Simulation summary

At the r²SCAN level, orthorhombic Ba3SrZr2O8 in Amm2, orthorhombic (ε_[001] = +3%, uniaxial) (remark: doubtful) shows a me* of 0.55 mₑ.
At the GGA-PBEsol level, hexagonal CO2 (carbon dioxide) in P6422, hexagonal shows a calculated band gap of 6.24 eV.
According to HSE06@PBE, a two-dimensional structure of Bi2AsSb3Se4Te5 (remark: doubtful) has an ionisation energy of 5.08 eV.
At the PBE+D3(BJ) level, Y3InS3Se3 in R3m (on the lattice of Bi3InS3Se3) shows an average nearest-neighbor distance of 2.717 Å and an average distance from the Y site to its 6 nearest neighbors of 2.812 Å.
At the GGA-PBE level, Pb3HgMgTe5 in R3m (at 4 GPa) shows a cell volume per atom of 29.9 Å^3/atom.
According to r²SCAN, monoclinic AuIn2Sn2 in C2/c, monoclinic (ε_[001] = +2.4%, uniaxial) has an electronic density of states near the Fermi level (within about 0.2 eV) of 0.405 states/eV per atom and a σ (uniaxial, tension positive) of 1.027 GPa.
According to GGA-PBEsol, orthorhombic Hf3Nb2WN6 in Cmmm, orthorhombic has an a-axis length of 4.424 Å, a b lattice parameter of 13.24 Å, a lattice parameter c of 4.430 Å, a calculated density of 12.66 g/cm³, an average nearest-neighbor distance of 2.198 Å and a shortest bond length from N to its first coordination sphere of 2.178 Å.
At the r²SCAN level, full-Heusler TiRu2Al (remark: doubtful: it includes the strain energy of another functional's geometry) shows an E_f of -0.81 eV per atom.
According to AM05, Ti4Co7Ge6 in Im-3m has an electronic density of states near the Fermi level (within about 0.4 eV) of 0.634 states/eV per atom.
At the PBE+D3(BJ) level, trigonal In2Ga2SSe3 in P3m1, trigonal ((0001) biaxial strain, ε = +2.4%) shows a cell volume per atom of 27.0 Å^3/atom.
According to DFT-LDA, rhombohedral GaP (gallium phosphide) in R-3m, rhombohedral (under 12 GPa) has a harmonic mean of the directional hole effective masses of 0.244 mₑ. In experiments on GaP (F-43m) at ambient pressure, the hole mass is 0.67 m_e (300 K).
At the SevenNet-0 (machine-learned potential) level, orthorhombic Fe2PtPd in Pmmm, orthorhombic shows a cell volume per atom of 13.8 Å^3/atom.
At the GGA-PBEsol level, hexagonal close-packed nickel shows a lowest Γ-point phonon frequency excluding acoustic modes (imaginary reported as negative) of 140.8 cm-1.
At the GGA-PBEsol level, orthorhombic GeTi3O8 in C222, orthorhombic (fixed HfTi3O8 cell) shows a lowest Γ-point phonon frequency excluding acoustic modes (imaginary reported as negative) of 134.9 cm-1, a ⟨ε∞⟩ of 6.121 and a static refractive index n(0) averaged over directions of 2.474.
According to r²SCAN, InP in P63/mmc has an electronic density of states near the Fermi level (within about 0.2 eV) of 0.303 states/eV per atom, a ⟨vF⟩ of 6.380 10⁵ m/s and an energy relative to zinc blende of 338.8 meV/atom.
At the GGA-PBE level, monoclinic TaVS5 in Pm, monoclinic shows an a-axis length of 4.633 Å, a b lattice parameter of 4.436 Å, a lattice parameter c of 7.608 Å, a calculated density of 4.189 g/cm³, an average nearest-neighbor distance of 2.326 Å and a ∠(a, c) of the conventional cell of 96.00 degrees.
At the MS2 level, a two-dimensional structure of ordered Sn0.5Ge0.5Se2 shows a calculated band gap of 0.47 eV.
According to DFT-LDA, cubic ordered Sc0.25In0.75N in Pm-3m, cubic has a lowest Γ-point phonon frequency excluding acoustic modes (imaginary reported as negative) of 118.1 cm-1.
According to GGA-PBE, Nb5Ge3 in I4/mcm (-1% biaxial strain in the (001) plane) has a cell volume per atom of 16.8 Å^3/atom.
At the SCAN level, Sb in Im-3m shows an electronic density of states near the Fermi level (within about 0.2 eV) of 0.583 states/eV per atom and a ⟨vF⟩ of 14.96 10⁵ m/s.
According to r²SCAN, Hf2Ti6CN3 in C2/m has a calculated band gap of 0.00 eV.
According to DFT-LDA, NiCo2Si3 in P4/mmm has an electronic density of states near the Fermi level (within about 0.2 eV) of 0.647 states/eV per atom.
According to HSEsol, rhombohedral BaSc2ZrO6 in R32, rhombohedral has a calculated band gap of 4.40 eV.
According to GGA-PBE, tetragonal ZrTaCSi in P4/mmm, tetragonal has an E_f of -0.23 eV per atom.